DFT results

We ran HSE03 on Mn3CdGe2 (P6/mmm) and found that its net magnetic moment μ is 1.6 μ_B/atom.